Within DFT (r2SCAN), B_i^{0} in Sn4As3S (space group Cmmm, no. 65) (32-atom cell) is found to have a largest shift of a host atom of 0.834 Å.